* adlayer of acac on Sc/Si-terminated ScSi(010) (axes c < a < b), 1.16 nm² cell, acac: acetylacetonate: RPBE//rev-vdW-DF2 (remark: not checked against measurements; the program warned about an electronic state; may be far too high, as forms that rebuild the surface were set aside) ΔEf per adsorbate at θ = 4.3 nm⁻² (ref. CH₄(g), H₂O(g), H₂(g)) 5.06 eV
* adsorbed F atoms on γ-TiAl(110) with Al termination, supercell area of 1.37 nm²: RPBE//rev-vdW-DF2 (remark: not checked against measurements) E_f per adsorbate at 0.7 nm⁻² (average, referenced to F₂(g)) -3.87 eV, E_f per adsorbate at 11.0 nm⁻² (average, referenced to F₂(g)) -4.04 eV
* F-covered Mo(321) surface (atomic F adlayer), supercell area of 1.11 nm²: optB88-vdW//rev-vdW-DF2 E_f per adsorbate at 0.9 nm⁻² (average, referenced to F₂(g)) -4.68 eV, E_f per adsorbate at 3.6 nm⁻² (average, referenced to F₂(g)) -4.68 eV, E_f per adsorbate at 5.4 nm⁻² (average, referenced to F₂(g)) -4.63 eV, E_f per adsorbate at 7.2 nm⁻² (average, referenced to F₂(g)) -4.47 eV, E_f per adsorbate at 10.8 nm⁻² (average, referenced to F₂(g)) -4.29 eV, E_f per adsorbate at 16.2 nm⁻² (average, referenced to F₂(g)) -3.97 eV
* an adlayer of (CH3)3CN on Si-terminated Mo3Si(110), 1.35 nm² cell: rev-vdW-DF2 (remark: not checked against measurements; the surface itself rearranges; a forced packing, past saturation; may be far too high, as forms that rebuild the surface were set aside) ΔEf per adsorbate at θ = 5.9 nm⁻² (ref. CH₄(g), NH₃(g), H₂(g)) 4.46 eV
* an adlayer of (CH3)3CN on W(110), 1.78 nm² cell: RPBE//rev-vdW-DF2 (remark: not checked against measurements; the surface itself rearranges; a forced packing, past saturation) ΔEf per adsorbate at θ = 4.5 nm⁻² (ref. CH₄(g), NH₃(g), H₂(g)) 4.07 eV, ΔEf per adsorbate at θ = 5.1 nm⁻² (ref. CH₄(g), NH₃(g), H₂(g)) 4.75 eV
* CH₃O adlayer on the Ru(101̄5) surface, supercell area of 1.35 nm²: rev-vdW-DF2 (remark: at best metastable in rev-vdW-DF2; a forced packing, past saturation) ΔEf per adsorbate at θ = 12.6 nm⁻² (ref. CH₄(g), H₂O(g), H₂(g)) 1.28 eV
* adlayer of MoCp on Si-terminated tetragonal MoSi2(112), supercell area of 1.65 nm²: rev-vdW-DF2 (remark: not checked against measurements) adsorbate formation energy averaged over the layer, 0.6 nm⁻², with chemical potentials set by Mo(s), CH₄(g) and H₂(g) 3.40 eV, adsorbate formation energy averaged over the layer, 1.2 nm⁻², with chemical potentials set by Mo(s), CH₄(g) and H₂(g) 3.33 eV, adsorbate formation energy averaged over the layer, 1.8 nm⁻², with chemical potentials set by Mo(s), CH₄(g) and H₂(g) 3.39 eV, adsorbate formation energy averaged over the layer, 2.4 nm⁻², with chemical potentials set by Mo(s), CH₄(g) and H₂(g) 3.42 eV, adsorbate formation energy averaged over the layer, 3.0 nm⁻², with chemical potentials set by Mo(s), CH₄(g) and H₂(g) 3.67 eV, adsorbate formation energy averaged over the layer, 3.6 nm⁻², with chemical potentials set by Mo(s), CH₄(g) and H₂(g) 3.92 eV
* an adlayer of Cp on Co(0001), 1.33 nm² cell: rev-vdW-DF2 (remark: not checked against measurements; at best metastable in rev-vdW-DF2) average formation energy per adsorbed species at 3.8 per square nanometre, relative to CH₄ and H₂ in the gas phase 5.05 eV
* an adlayer of atomic O on Si-terminated TaSi2(10-12), 1.53 nm² cell: RPBE//rev-vdW-DF2 (remark: not checked against measurements) E_f per adsorbate at 0.7 nm⁻² (average, referenced to O₂(g)) -3.37 eV, E_f per adsorbate at 2.0 nm⁻² (average, referenced to O₂(g)) -3.33 eV
* CH₃C adsorbate layer on the mixed Mo–N termination of β-Mo₂N(001), supercell area of 1.08 nm²: rev-vdW-DF2 (remark: not checked against measurements) average formation energy per adsorbed species at 7.4 per square nanometre, relative to CH₄ and H₂ in the gas phase 1.73 eV, average formation energy per adsorbed species at 8.3 per square nanometre, relative to CH₄ and H₂ in the gas phase 1.88 eV, average formation energy per adsorbed species at 9.3 per square nanometre, relative to CH₄ and H₂ in the gas phase 1.99 eV
* NiAl(110) (Al/Ni termination) with a cyclopentadienyl adlayer, supercell area of 1.64 nm²: r2SCAN+rVV10//rev-vdW-DF2 (remark: not checked against measurements) average formation energy per adsorbed species at 5.5 per square nanometre, relative to CH₄ and H₂ in the gas phase 7.09 eV
* an adlayer of atomic I on Pt(111), 1.29 nm² cell: RPBE//rev-vdW-DF2 E_f per adsorbate at 5.4 nm⁻² (average, referenced to I2(g)) -0.83 eV, E_f per adsorbate at 6.2 nm⁻² (average, referenced to I2(g)) -0.72 eV, E_f per adsorbate at 7.0 nm⁻² (average, referenced to I2(g)) -0.65 eV
* adlayer of Me-amd on Si-terminated CoSi2(111), 1.12 nm² cell, Me-amd: N,N'-dimethylacetamidinate: RPBE//rev-vdW-DF2 (remark: not checked against measurements; the surface itself rearranges; a forced packing, past saturation; the thin slab's top layer has slid) ΔEf per adsorbate at θ = 4.5 nm⁻² (ref. CH₄(g), NH₃(g), H₂(g)) 6.90 eV, ΔEf per adsorbate at θ = 5.4 nm⁻² (ref. CH₄(g), NH₃(g), H₂(g)) 7.53 eV
* an adlayer of (CH3)3CN on Si-terminated Mo5Si3(110), 1.01 nm² cell: optB88-vdW//rev-vdW-DF2 (remark: not checked against measurements; the surface itself rearranges; a forced packing, past saturation) ΔEf per adsorbate at θ = 5.0 nm⁻² (ref. CH₄(g), NH₃(g), H₂(g)) 2.91 eV
* adlayer of Cp on Al-terminated θ-CuAl2(001), supercell area of 1.83 nm²: r2SCAN+rVV10//rev-vdW-DF2 (remark: not checked against measurements; lies above a mixture of thinner and denser layers in rev-vdW-DF2) average formation energy per adsorbed species at 3.3 per square nanometre, relative to CH₄ and H₂ in the gas phase 6.01 eV
* Cl/RhAl(110) adlayer system with atomic Cl on the mixed Al/Rh termination, supercell area of 1.01 nm²: optB88-vdW//rev-vdW-DF2 (remark: not checked against measurements; at best metastable in rev-vdW-DF2) E_f per adsorbate at 10.9 nm⁻² (average, referenced to Cl₂(g)) -1.52 eV